Within SevenNet-0 (machine-learned potential), Pb3S2Se in P-3m1 (+1.5% uniaxial strain along [0001]) is found to have a strain energy of 0.696 meV atom⁻¹ and an applied uniaxial stress (σ > 0 for tension) of 0.536 GPa.

Ga₃Al₃As₅Sb in P3m1 (+1.5% equibiaxial strain in (101̄0)) was studied in GFN1-xTB (tight binding), where its strain energy equals 3.340 meV atom⁻¹ and its mean in-plane stress σ∥ (positive = tensile) equals 1.527 GPa.

Within r2SCAN, NaCa in P4/mmm (remark: doubtful) is found to have an average electron speed at the Fermi level of 6.020 10⁵ m/s.

Ba₂TiSnO₆ in P4/mmm (-2.25% equibiaxial strain in (001)) was studied in LDA, where its computed band gap equals 2.78 eV.

Within PBEsol, Ti₇IrSi₈ in Pm (-1% equibiaxial strain in (001)) is found to have a maximum first-shell bond length around titanium of 2.730 Å and an εzz (z normal to the (001) plane) of 1.095 %.

TaSi₂ in I4/mmm was studied in r2SCAN (remark: doubtful: differences from other cells or methods may come from unequal k-meshes, smearings or other settings), where its softest optical mode frequency at q = 0 (negative if unstable) equals 270.7 cm^-1.

Within PBE+D3(BJ), ordered W₀.₅Mo₀.₅S₂ in C2/m (at 3 GPa) is found to have a cell parameter a of 24.10 Å, a unit-cell parameter b of 3.127 Å, a c-axis lattice parameter of 5.417 Å, a mass per unit volume of 6.814 g cm⁻³, an avg. NN distance rNN of 2.393 Å and a d_min(W–first shell) of 2.391 Å.

Within r2SCAN, YAl₂GaO₆ in R3 (remark: doubtful) is found to have a harmonic average of the effective mass of holes over crystal directions of 2.634 m_0.